Calculated properties

Calculations on hexagonal AlB2N3 (P6_3mc, hexagonal) (at 12 GPa) with DD-r²SCANH yield a theoretical smallest direct gap of 7.455 eV.